Computed values

ordered ZrSe₁.₇₅S₀.₂₅ (No. 160) was studied in r²SCANh (remark: doubtful: it includes the strain energy of another functional's geometry), where its mixing enthalpy with respect to Fd3̄m ZrS₂ and Fd3̄m ZrSe₂ equals 0.713 meV per atom.